TaCoNiSi3(11-20) surface (space group R3m), 5.8 Å thick film; r2SCAN meta-GGA; work function Φ: 4.52 eV
BaLaTe2(11-20) surface (space group R-3m), 7.0 Å thick film; r2SCAN meta-GGA; work function Φ: 2.54 eV